Computed values

DFT (r2SCAN) predicts that a pair made of silicon substituting for gallium and a missing gallium atom in wurtzite GaN [No. 186] (total spin moment of 1 μB in the -1 charge state and 0 μB in the -2 charge state) (remark: such values missed their lab check) has an E(q = -1, Req of q = -2) − E(q = -1, Req of q = -1) of 0.35 eV, a HR factor, q = -1, starting at the q = -2 geometry of 7.9, an effective mode energy in charge state -1, one-dimensional -1/-2 configuration coordinate of 33 meV, an E(q = -2, Req of q = -1) − E(q = -2, Req of q = -2) of 0.51 eV, a HR factor, q = -2, starting at the q = -1 geometry of 11 and an effective mode energy in charge state -2, one-dimensional -1/-2 configuration coordinate of 40 meV.
hybrid DFT (HSE06) predicts that manganese substituting for hafnium in zircon-type HfSiO4 (total spin moment of 5 μB in the +2 charge state and 4 μB in the +1 charge state) (remark: the spin is unsure; from an extrapolated curve; such values missed their lab check) has an E(q = +2, Req of q = +1) − E(q = +2, Req of q = +2) of 1.28 eV.
DFT (r2SCAN) predicts that Zr on Si's site next to interstitial O in alpha-quartz SiO2 [P3221] (net spin 1 μB at charge -1 and 0 μB at charge -2, in a metastable form at charge -2) (remark: such values missed their lab check) has an E(q = -1, Req of q = -2) − E(q = -1, Req of q = -1) of 1.86 eV and an E(q = -2, Req of q = -1) − E(q = -2, Req of q = -2) of 2.20 eV.
hybrid DFT (HSE06) predicts that iron substituting for hafnium in ordered Hf0.5Zr0.5O2 [No. 7] (total spin moment of 6 μB in the 0 charge state and 5 μB in the -1 charge state) (remark: the same atoms are lower as another defect; the spin is unsure; from an extrapolated curve; such values missed their lab check) has an E(q = 0, Req of q = -1) − E(q = 0, Req of q = 0) of 1.10 eV and a HR factor, q = 0, starting at the q = -1 geometry of 31.
hybrid DFT (HSE06) gives titanium substituting for silicon in Si2N2O [No. 36] (total spin moment of 1 μB in the -1 charge state and 2 μB in the -2 charge state) (remark: one charge is never the lowest (negative U); such values missed their lab check) an E(q = -1, Req of q = -2) − E(q = -1, Req of q = -1) of 0.90 eV, a HR factor, q = -1, starting at the q = -2 geometry of 16, an effective mode energy in charge state -1, one-dimensional -1/-2 configuration coordinate of 48 meV, an E(q = -2, Req of q = -1) − E(q = -2, Req of q = -2) of 0.83 eV, a HR factor, q = -2, starting at the q = -1 geometry of 15 and an effective mode energy in charge state -2, one-dimensional -1/-2 configuration coordinate of 44 meV.
DD-r²SCAN gives Mg on Al's site next to interstitial H in wurtzite AlN [P63mc] (net spin 1 μB at charge +1 and 0 μB at charge 0) (remark: from an extrapolated curve; such values missed their lab check) an E(q = +1, Req of q = 0) − E(q = +1, Req of q = +1) of 0.71 eV and a HR factor, q = +1, starting at the q = 0 geometry of 12.
DFT (r2SCAN) predicts that a pair made of an oxygen self-interstitial and an oxygen self-interstitial in ZnGaInO4 [No. 10] (cation-ordered structure, total magnetic moment 0 μB for q = +2 and 1 μB for q = +1, metastable configuration at q = +2) (remark: a lower electronic state was found; one charge is never the lowest (negative U); the pair isn't bound at some charges; one charge would lose its carrier to a band; such values missed their lab check) has an E(q = +2, Req of q = +1) − E(q = +2, Req of q = +2) of 0.29 eV, a HR factor, q = +2, starting at the q = +1 geometry of 5.3, an effective mode energy in charge state +2, one-dimensional +2/+1 configuration coordinate of 15 meV, an E(q = +1, Req of q = +2) − E(q = +1, Req of q = +1) of 0.31 eV, a HR factor, q = +1, starting at the q = +2 geometry of 5.9 and an effective mode energy in charge state +1, one-dimensional +2/+1 configuration coordinate of 20 meV.
DD-r²SCAN predicts that a pair made of carbon substituting for oxygen and a missing oxygen atom in monoclinic HfO2 [No. 14] (3-fold Hf-coordinated O site (mean distance 2.08 Å) and 3-fold Hf-coordinated O site (mean distance 2.08 Å), total magnetic moment 1 μB for q = +3 and 0 μB for q = +2, metastable configuration for q = +2) (remark: it has rearranged away from the named sites; one charge is never the lowest (negative U); such values missed their lab check) has an E(q = +3, Req of q = +2) − E(q = +3, Req of q = +3) of 1.33 eV, a HR factor, q = +3, starting at the q = +2 geometry of 44, an effective mode energy in charge state +3, one-dimensional +3/+2 configuration coordinate of 26 meV, an E(q = +2, Req of q = +3) − E(q = +2, Req of q = +2) of 1.11 eV, a HR factor, q = +2, starting at the q = +3 geometry of 38 and an effective mode energy in charge state +2, one-dimensional +3/+2 configuration coordinate of 24 meV.
HISS predicts that Cu on Y's site in cubic Y2O3 [Ia-3] (on the Y site with 6 O neighbours at a mean 2.28 Å, net spin 1 μB at charge +1 and 2 μB at charge 0, in a metastable form at charge 0) (remark: such values missed their lab check) has an E(q = +1, Req of q = 0) − E(q = +1, Req of q = +1) of 1.21 eV, a HR factor, q = +1, starting at the q = 0 geometry of 25, an effective mode energy in charge state +1, one-dimensional +1/0 configuration coordinate of 43 meV, an E(q = 0, Req of q = +1) − E(q = 0, Req of q = 0) of 1.47 eV, a HR factor, q = 0, starting at the q = +1 geometry of 32 and an effective mode energy in charge state 0, one-dimensional +1/0 configuration coordinate of 42 meV.
hybrid DFT (HSE06) predicts that a missing aluminum atom in zinc-blende AlAs [No. 216] (total spin moment of 1 μB in the -2 charge state and 0 μB in the -3 charge state) (remark: such values missed their lab check) has an E(q = -2, Req of q = -3) − E(q = -2, Req of q = -2) of 0.28 eV, a HR factor, q = -2, starting at the q = -3 geometry of 18, an effective mode energy in charge state -2, one-dimensional -2/-3 configuration coordinate of 15 meV, an E(q = -3, Req of q = -2) − E(q = -3, Req of q = -3) of 0.36 eV, a HR factor, q = -3, starting at the q = -2 geometry of 22 and an effective mode energy in charge state -3, one-dimensional -2/-3 configuration coordinate of 15 meV.
hybrid DFT (HSE06) predicts that Ge on Zn's site in ZnTe [F-43m] (net spin 1 μB at charge +1 and 0 μB at charge 0) (remark: such values missed their lab check) has an E(q = +1, Req of q = 0) − E(q = +1, Req of q = +1) of 0.25 eV, a HR factor, q = +1, starting at the q = 0 geometry of 16, an effective mode energy in charge state +1, one-dimensional +1/0 configuration coordinate of 14 meV, an E(q = 0, Req of q = +1) − E(q = 0, Req of q = 0) of 0.27 eV, a HR factor, q = 0, starting at the q = +1 geometry of 18 and an effective mode energy in charge state 0, one-dimensional +1/0 configuration coordinate of 14 meV.
hybrid DFT (HSE06) gives a missing scandium atom in cubic Sc2O3 (Sc site in a shell of 6 O, mean radius 2.12 Å, charge states +2 and +1 with net moments of 1 μB and 0 μB respectively) (remark: the same atoms are lower as another defect; the spin is unsure; may be a broken-symmetry spin state; such values missed their lab check) an E(q = +2, Req of q = +1) − E(q = +2, Req of q = +2) of 1.06 eV, a HR factor, q = +2, starting at the q = +1 geometry of 22, an effective mode energy in charge state +2, one-dimensional +2/+1 configuration coordinate of 42 meV, an E(q = +1, Req of q = +2) − E(q = +1, Req of q = +1) of 1.29 eV, a HR factor, q = +1, starting at the q = +2 geometry of 24 and an effective mode energy in charge state +1, one-dimensional +2/+1 configuration coordinate of 48 meV.
DFT (r2SCAN) gives a pair made of an interstitial hydrogen atom and an oxygen self-interstitial in beta-Ga2O3 [No. 12] (spin state with total moment 1 μB for defect charge 0 and 0 μB for defect charge -1, metastable form of the defect at charge 0) (remark: one charge is never the lowest (negative U); from an extrapolated curve; such values missed their lab check) an E(q = 0, Req of q = -1) − E(q = 0, Req of q = 0) of 1.05 eV and a HR factor, q = 0, starting at the q = -1 geometry of 38.
hybrid DFT (HSE06) gives a pair made of an aluminum substitutional and a nitrogen substitutional in diamond-cubic Ge (total spin moment of 1 μB in the -1 charge state and 0 μB in the -2 charge state) (remark: one charge is never the lowest (negative U); such values missed their lab check) an E(q = -1, Req of q = -2) − E(q = -1, Req of q = -1) of 0.37 eV, a HR factor, q = -1, starting at the q = -2 geometry of 23, an effective mode energy in charge state -1, one-dimensional -1/-2 configuration coordinate of 16 meV, an E(q = -2, Req of q = -1) − E(q = -2, Req of q = -2) of 0.29 eV, a HR factor, q = -2, starting at the q = -1 geometry of 20 and an effective mode energy in charge state -2, one-dimensional -1/-2 configuration coordinate of 15 meV.
DD-r²SCAN predicts that S on O's site in α-quartz GeO2 [P3121] (net spin 0 μB at charge +2 and 1 μB at charge +1, in a metastable form at charge +1) (remark: it has rearranged away from the named sites; the same atoms are lower as another defect; such values missed their lab check) has an E(q = +2, Req of q = +1) − E(q = +2, Req of q = +2) of 1.89 eV, a HR factor, q = +2, starting at the q = +1 geometry of 96, an effective mode energy in charge state +2, one-dimensional +2/+1 configuration coordinate of 17 meV, an E(q = +1, Req of q = +2) − E(q = +1, Req of q = +1) of 1.93 eV, a HR factor, q = +1, starting at the q = +2 geometry of 120 and an effective mode energy in charge state +1, one-dimensional +2/+1 configuration coordinate of 14 meV.
hybrid DFT (HSE06) gives copper substituting for titanium in anatase TiO2 (total spin moment of 2 μB in the -1 charge state and 1 μB in the -2 charge state) (remark: such values missed their lab check) an E(q = -1, Req of q = -2) − E(q = -1, Req of q = -1) of 1.10 eV, a HR factor, q = -1, starting at the q = -2 geometry of 23, an effective mode energy in charge state -1, one-dimensional -1/-2 configuration coordinate of 43 meV, an E(q = -2, Req of q = -1) − E(q = -2, Req of q = -2) of 0.95 eV, a HR factor, q = -2, starting at the q = -1 geometry of 23 and an effective mode energy in charge state -2, one-dimensional -1/-2 configuration coordinate of 34 meV.
DFT (r2SCAN) predicts that a zinc substitutional in diamond (C) (total spin moment of 1 μB in the -1 charge state and 0 μB in the -2 charge state) (remark: such values missed their lab check) has an E(q = -1, Req of q = -2) − E(q = -1, Req of q = -1) of 0.09 eV, a HR factor, q = -1, starting at the q = -2 geometry of 1.6, an effective mode energy in charge state -1, one-dimensional -1/-2 configuration coordinate of 58 meV, an E(q = -2, Req of q = -1) − E(q = -2, Req of q = -2) of 0.14 eV, a HR factor, q = -2, starting at the q = -1 geometry of 2.4 and an effective mode energy in charge state -2, one-dimensional -1/-2 configuration coordinate of 61 meV.
DD-r²SCAN predicts that Bi on Si's site next to interstitial Cl in diamond cubic Si [Fd-3m] (net spin 0 μB at charge +2 and 1 μB at charge +1) (remark: one charge is never the lowest (negative U); the pair isn't bound at some charges; such values missed their lab check) has an E(q = +2, Req of q = +1) − E(q = +2, Req of q = +2) of 0.27 eV, a HR factor, q = +2, starting at the q = +1 geometry of 12, an effective mode energy in charge state +2, one-dimensional +2/+1 configuration coordinate of 23 meV, an effective mode energy in charge state +1, one-dimensional +2/+1 configuration coordinate of 14 meV and a PL band width W(0 K) for hole capture by the +1 state of 0.18 eV.
hybrid DFT (HSE06) predicts that a pair made of hafnium substituting for silicon and magnesium substituting for silicon in beta-Si3N4 [No. 176] (total spin moment of 1 μB in the -1 charge state and 0 μB in the -2 charge state) (remark: such values missed their lab check) has an E(q = -1, Req of q = -2) − E(q = -1, Req of q = -1) of 0.75 eV, a HR factor, q = -1, starting at the q = -2 geometry of 13, an effective mode energy in charge state -1, one-dimensional -1/-2 configuration coordinate of 47 meV, an E(q = -2, Req of q = -1) − E(q = -2, Req of q = -2) of 0.86 eV, a HR factor, q = -2, starting at the q = -1 geometry of 14 and an effective mode energy in charge state -2, one-dimensional -1/-2 configuration coordinate of 52 meV.
hybrid DFT (HSE06) predicts that a pair made of boron substituting for silicon and a missing silicon atom in zinc-blende Si0.5Ge0.5 [No. 216] (chemically ordered alloy, total spin moment of 1 μ_B in the 0 charge state and 2 μ_B in the -1 charge state) (remark: the spin is unsure; such values missed their lab check) has an E(q = 0, Req of q = -1) − E(q = 0, Req of q = 0) of 0.11 eV, a HR factor, q = 0, starting at the q = -1 geometry of 11, an effective mode energy in charge state 0, one-dimensional 0/-1 configuration coordinate of 10 meV, an E(q = -1, Req of q = 0) − E(q = -1, Req of q = -1) of 0.14 eV, a HR factor, q = -1, starting at the q = 0 geometry of 13 and an effective mode energy in charge state -1, one-dimensional 0/-1 configuration coordinate of 11 meV.
HISS predicts that a pair made of nitrogen substituting for oxygen and a missing oxygen atom in alpha-Al2O3 (spin state with total moment 0 μB for defect charge +3 and 1 μB for defect charge +2, metastable form of the defect at charge +2) (remark: it has rearranged away from the named sites; a lower electronic state was found; such values missed their lab check) has an E(q = +3, Req of q = +2) − E(q = +3, Req of q = +3) of 3.26 eV and an E(q = +2, Req of q = +3) − E(q = +2, Req of q = +2) of 4.97 eV.
hybrid DFT (HSE06) predicts that a phosphorus-on-gallium antisite defect in 3C-GaP (total spin moment of 1 μB in the +1 charge state and 0 μB in the 0 charge state) (remark: from an extrapolated curve; such values missed their lab check) has an E(q = +1, Req of q = 0) − E(q = +1, Req of q = +1) of 1.42 eV.
DD-r²SCAN predicts that niobium substituting for magnesium in MgO [No. 225] (total spin moment of 0 μB in the +3 charge state and 1 μB in the +2 charge state) (remark: such values missed their lab check) has an E(q = +3, Req of q = +2) − E(q = +3, Req of q = +3) of 1.34 eV, a HR factor, q = +3, starting at the q = +2 geometry of 16, an effective mode energy in charge state +3, one-dimensional +3/+2 configuration coordinate of 80 meV, an E(q = +2, Req of q = +3) − E(q = +2, Req of q = +2) of 1.36 eV, a HR factor, q = +2, starting at the q = +3 geometry of 17 and an effective mode energy in charge state +2, one-dimensional +3/+2 configuration coordinate of 77 meV.
DFT (r2SCAN) gives platinum substituting for tin in rutile SnO2 (total spin moment of 1 μB in the +1 charge state and 0 μB in the 0 charge state) (remark: such values missed their lab check) an E(q = +1, Req of q = 0) − E(q = +1, Req of q = +1) of 0.56 eV, a HR factor, q = +1, starting at the q = 0 geometry of 10, an effective mode energy in charge state +1, one-dimensional +1/0 configuration coordinate of 44 meV, an E(q = 0, Req of q = +1) − E(q = 0, Req of q = 0) of 0.62 eV, a HR factor, q = 0, starting at the q = +1 geometry of 11 and an effective mode energy in charge state 0, one-dimensional +1/0 configuration coordinate of 48 meV.
DD-r²SCAN gives Pb on Zn's site in zinc-blende ZnSe [F-43m] (net spin 0 μB at charge +2 and 1 μB at charge +1) (remark: such values missed their lab check) an E(q = +2, Req of q = +1) − E(q = +2, Req of q = +2) of 0.37 eV, a HR factor, q = +2, starting at the q = +1 geometry of 17, an effective mode energy in charge state +2, one-dimensional +2/+1 configuration coordinate of 20 meV, an E(q = +1, Req of q = +2) − E(q = +1, Req of q = +1) of 0.43 eV, a HR factor, q = +1, starting at the q = +2 geometry of 20 and an effective mode energy in charge state +1, one-dimensional +2/+1 configuration coordinate of 20 meV.
hybrid DFT (HSE06) gives Ni on Zr's site in monoclinic ZrO2 [P21/c] (net spin 2 μB at charge -2 and 1 μB at charge -3) (remark: from an extrapolated curve; such values missed their lab check) an E(q = -3, Req of q = -2) − E(q = -3, Req of q = -3) of 1.50 eV.
DD-r²SCAN predicts that As on Ga's site in CuAu-I ordered InGaAs2 [P-4m2] (net spin 1 μB at charge +1 and 0 μB at charge 0) (remark: such values missed their lab check) has an E(q = +1, Req of q = 0) − E(q = +1, Req of q = +1) of 0.12 eV, a HR factor, q = +1, starting at the q = 0 geometry of 8.1, an effective mode energy in charge state +1, one-dimensional +1/0 configuration coordinate of 14 meV, an E(q = 0, Req of q = +1) − E(q = 0, Req of q = 0) of 0.12 eV, a HR factor, q = 0, starting at the q = +1 geometry of 7.8 and an effective mode energy in charge state 0, one-dimensional +1/0 configuration coordinate of 14 meV.
hybrid DFT (HSE06) gives a missing nitrogen atom in c-BN (total spin moment of 0 μB in the +1 charge state and 1 μB in the 0 charge state) (remark: such values missed their lab check) an E(q = +1, Req of q = 0) − E(q = +1, Req of q = +1) of 1.05 eV, a HR factor, q = +1, starting at the q = 0 geometry of 12, an effective mode energy in charge state +1, one-dimensional +1/0 configuration coordinate of 80 meV, an E(q = 0, Req of q = +1) − E(q = 0, Req of q = 0) of 0.72 eV, a HR factor, q = 0, starting at the q = +1 geometry of 9.3 and an effective mode energy in charge state 0, one-dimensional +1/0 configuration coordinate of 68 meV.
DFT (r2SCAN) gives antimony substituting for lanthanum in hexagonal La2O3 (spin state with total moment 0 μB for defect charge +2 and 1 μB for defect charge +1, metastable form of the defect at charge +1) (remark: one charge is never the lowest (negative U); from an extrapolated curve; such values missed their lab check) an E(q = +1, Req of q = +2) − E(q = +1, Req of q = +1) of 1.56 eV.
DD-r²SCAN gives a pair made of selenium substituting for arsenic and a missing arsenic atom in zinc-blende GaAs (total spin moment of 1 μB in the +1 charge state and 0 μB in the 0 charge state) (remark: one charge is never the lowest (negative U); from an extrapolated curve; such values missed their lab check) an E(q = +1, Req of q = 0) − E(q = +1, Req of q = +1) of 0.47 eV.
DD-r²SCAN predicts that a pair made of arsenic substituting for silicon and a missing silicon atom in 4H-SiC (hk configuration on the Si sublattice, M = 3 μB (q = 0) and 2 μB (q = -1), metastable geometry in the -1 charge state) (remark: the same atoms are lower as another defect; the spin is unsure; such values missed their lab check) has an E(q = 0, Req of q = -1) − E(q = 0, Req of q = 0) of 0.35 eV, a HR factor, q = 0, starting at the q = -1 geometry of 5.5, an effective mode energy in charge state 0, one-dimensional 0/-1 configuration coordinate of 56 meV, an E(q = -1, Req of q = 0) − E(q = -1, Req of q = -1) of 0.30 eV, a HR factor, q = -1, starting at the q = 0 geometry of 4.6 and an effective mode energy in charge state -1, one-dimensional 0/-1 configuration coordinate of 55 meV.
DD-r²SCAN gives a pair made of nitrogen substituting for oxygen and a missing zinc atom in zincite (ZnO) (total spin moment of 2 μB in the -1 charge state and 1 μB in the -2 charge state) (remark: one charge is never the lowest (negative U); such values missed their lab check) an E(q = -1, Req of q = -2) − E(q = -1, Req of q = -1) of 0.76 eV, a HR factor, q = -1, starting at the q = -2 geometry of 26, an effective mode energy in charge state -1, one-dimensional -1/-2 configuration coordinate of 24 meV, an E(q = -2, Req of q = -1) − E(q = -2, Req of q = -2) of 1.05 eV, a HR factor, q = -2, starting at the q = -1 geometry of 28 and an effective mode energy in charge state -2, one-dimensional -1/-2 configuration coordinate of 34 meV.